DFT results

cubic Mg4N12P6Se [#217], electron transport
functional: r²SCAN + spin-orbit coupling
Seebeck coefficient S at T = 300 K and doping concentration 1e+18 cm⁻³: -395 μV/K
Seebeck coefficient S at T = 300 K and doping concentration 1e+19 cm⁻³: -205 μV/K
Seebeck coefficient S at T = 300 K and doping concentration 1e+20 cm⁻³: -65 μV/K

orthorhombic barium aluminum oxide [#40], electron transport
functional: HSE06 + spin-orbit coupling
Seebeck coefficient S at T = 300 K and doping concentration 1e+18 cm⁻³: -392 μV/K
Seebeck coefficient S at T = 300 K and doping concentration 1e+19 cm⁻³: -202 μV/K
Seebeck coefficient S at T = 300 K and doping concentration 1e+20 cm⁻³: -63 μV/K

monoclinic BGaH3NaO10P2 [#15], electron transport
functional: HSE06 + spin-orbit coupling
Seebeck coefficient S at T = 300 K and doping concentration 1e+18 cm⁻³: -407 μV/K
Seebeck coefficient S at T = 300 K and doping concentration 1e+19 cm⁻³: -216 μV/K
Seebeck coefficient S at T = 300 K and doping concentration 1e+20 cm⁻³: -69 μV/K

tetragonal Ga2GeTe [#122], p-type conduction
functional: HSE06 + spin-orbit coupling
Seebeck coefficient S at T = 300 K and doping concentration 1e+18 cm⁻³: 374 μV/K
Seebeck coefficient S at T = 300 K and doping concentration 1e+19 cm⁻³: 208 μV/K
Seebeck coefficient S at T = 300 K and doping concentration 1e+20 cm⁻³: 86 μV/K
Seebeck coefficient S at T = 300 K and doping concentration 1e+21 cm⁻³: 33 μV/K

half-Heusler AsIrTi [#216], electron transport
functional: r²SCAN + spin-orbit coupling
remark: The undoped crystal's own electrons and holes change the coefficient by 10 μV/K or more up to 10¹⁸ per cm³ at 900 K, and the second set's often at heavier doping and lower temperature too. Those values hang on the gap, and on giving electrons and holes the same relaxation time. r2SCAN usually makes a gap too narrow. HSE06 gives these bands a gap of 1.42 eV
Seebeck coefficient S at T = 300 K and doping concentration 1e+18 cm⁻³: -474 μV/K
Seebeck coefficient S at T = 300 K and doping concentration 1e+19 cm⁻³: -297 μV/K
Seebeck coefficient S at T = 300 K and doping concentration 1e+20 cm⁻³: -166 μV/K
Seebeck coefficient S at T = 300 K and doping concentration 1e+21 cm⁻³: -100 μV/K

Y2(SO4)3 [R-3c], electrons
functional: r²SCAN + spin-orbit coupling
remark: The electrons are so heavy that they may hop rather than move in bands, which the calculation assumes
Seebeck coefficient S at T = 300 K and doping concentration 1e+18 cm⁻³: -733 μV/K
Seebeck coefficient S at T = 300 K and doping concentration 1e+19 cm⁻³: -535 μV/K
Seebeck coefficient S at T = 300 K and doping concentration 1e+20 cm⁻³: -337 μV/K
Seebeck coefficient S at T = 300 K and doping concentration 1e+21 cm⁻³: -145 μV/K

triclinic FO3TaZn [#2], electron transport
functional: r²SCAN + spin-orbit coupling
Seebeck coefficient S at T = 300 K and doping concentration 1e+18 cm⁻³: -645 μV/K
Seebeck coefficient S at T = 300 K and doping concentration 1e+19 cm⁻³: -447 μV/K
Seebeck coefficient S at T = 300 K and doping concentration 1e+20 cm⁻³: -253 μV/K
Seebeck coefficient S at T = 300 K and doping concentration 1e+21 cm⁻³: -85 μV/K

monoclinic Bi7O18Ta3 [#12], p-type conduction
functional: HSE
Seebeck coefficient S at T = 300 K and doping concentration 1e+18 cm⁻³: 600 μV/K
Seebeck coefficient S at T = 300 K and doping concentration 1e+19 cm⁻³: 402 μV/K
Seebeck coefficient S at T = 300 K and doping concentration 1e+20 cm⁻³: 206 μV/K
Seebeck coefficient S at T = 300 K and doping concentration 1e+21 cm⁻³: 34 μV/K

BaNb2O6 [C2221], holes
functional: HSE06 + spin-orbit coupling
remark: The holes are so heavy that they may hop rather than move in bands, which the calculation assumes
Seebeck coefficient S at T = 300 K and doping concentration 1e+18 cm⁻³: 711 μV/K
Seebeck coefficient S at T = 300 K and doping concentration 1e+19 cm⁻³: 513 μV/K
Seebeck coefficient S at T = 300 K and doping concentration 1e+20 cm⁻³: 316 μV/K
Seebeck coefficient S at T = 300 K and doping concentration 1e+21 cm⁻³: 131 μV/K

Ga7Se10 [R32], holes
functional: HSE
remark: The holes are so heavy that they may hop rather than move in bands, which the calculation assumes
Seebeck coefficient S at T = 300 K and doping concentration 1e+18 cm⁻³: 676 μV/K
Seebeck coefficient S at T = 300 K and doping concentration 1e+19 cm⁻³: 477 μV/K
Seebeck coefficient S at T = 300 K and doping concentration 1e+20 cm⁻³: 277 μV/K
Seebeck coefficient S at T = 300 K and doping concentration 1e+21 cm⁻³: 54 μV/K

Ca2Ir2Si [C2/c], electrons
functional: HSE06 + spin-orbit coupling
Seebeck coefficient S at T = 300 K and doping concentration 1e+18 cm⁻³: -5 μV/K
Seebeck coefficient S at T = 300 K and doping concentration 1e+19 cm⁻³: -5 μV/K
Seebeck coefficient S at T = 300 K and doping concentration 1e+20 cm⁻³: -4 μV/K
Seebeck coefficient S at T = 300 K and doping concentration 1e+21 cm⁻³: -1 μV/K

tetragonal IrO4Ta [#109], p-type conduction
functional: r²SCAN + spin-orbit coupling
remark: The undoped crystal's own electrons and holes change the coefficient by 10 μV/K or more up to 10¹⁸ per cm³ at 900 K, and the second set's often at heavier doping and lower temperature too. Those values hang on the gap, and on giving electrons and holes the same relaxation time. r2SCAN usually makes a gap too narrow. HSE06 gives these bands a gap of 2.34 eV
Seebeck coefficient S at T = 300 K and doping concentration 1e+18 cm⁻³: 609 μV/K
Seebeck coefficient S at T = 300 K and doping concentration 1e+19 cm⁻³: 412 μV/K
Seebeck coefficient S at T = 300 K and doping concentration 1e+20 cm⁻³: 221 μV/K
Seebeck coefficient S at T = 300 K and doping concentration 1e+21 cm⁻³: 75 μV/K